Calculated properties

| formula | space group | functional | remark | energy of formation [eV per atom] |
|---|---|---|---|---|
| BaAl2Se4 | No. 40 | LDA | doubtful: it includes the strain energy of another functional's geometry | -1.2 |